When Cr on Ge's site in diamond-cubic Ge (Fd-3m) (in its lowest form at each charge) is calculated with DD-r2SCAN, the V_rel (q = -1, EF = VBM) is 3.6 Å^3, the relaxation volume of the defect with charge -1, electron chemical potential at the CBM is -4.2 Å^3, the minimum dE_f/dε over defect orientations for biaxial tensile strain in the (001) plane, q = -1, EF at the VBM is -62 meV/%, the biaxial strain coefficient of the defect formation energy ((001) plane, tensile positive), highest value over all orientations, charge state -1, Fermi energy at the valence-band edge is -1 meV/%, the dE_f/dε for uniaxial stress ∥ [110] (ε > 0 in tension, q = -1, EF = E_VBM, min. over orientations) is -76 meV/% and the max ∂E_form/∂ε for [110] uniaxial stress, tension positive, maximum taken over orientations, charge state q = -1, εF = VBM is 15 meV/%. When interstitial H in beta-Si3N4 (P63/m) (charge -1, Cs symmetry, local vibrational mode: the 2nd highest of 3) is calculated with RPBE at r2SCAN's lattice, the harmonic wavenumber is 1745 cm⁻¹. When ZrCo3B2 (P6/mmm) (r2SCAN structure) is calculated with LAK + Boltzmann transport with a constant mean free path (remark: not checked against measurements; the lattice has imaginary phonons at 295 K in one or more functionals), the relative resistivity change in a transverse magnetic field (orbital effect, averaged over three axes, B times mean free path of 100 T nm) is 1.9 %, the relative resistivity change in a transverse magnetic field (orbital effect, averaged over three axes, B times mean free path of 1000 T nm) is 43 %, the relative resistivity change from orbital motion in a longitudinal magnetic field, averaged over three axes at Bℓ = 100 T nm is 1.1 % and the relative resistivity change from orbital motion in a longitudinal magnetic field, averaged over three axes at Bℓ = 1000 T nm is 20 %. When the ligand-exchange pathway from Al(CH3)2Cl + SiH2Cl2 to Al(CH3)Cl2 + SiH2ClCH3 in the gas phase is calculated with PBE0-D3(BJ)//ωB97X-D3(BJ) (remark: not checked against measurements), the reaction enthalpy ΔHr (298 K) is -69.2 kJ mol⁻¹.